First-principles data

Compound & Symmetry & Method & Remark & Mixing energy relative to Li2O and Li2S in the Fm-3m structure [meV per atom] \\
\hline
Li8OS3 & Pm-3m & PET-OMat-S+D3(BJ) (machine-learned potential) & doubtful: the cell and its end members may not have kept one structure & 76.53 \\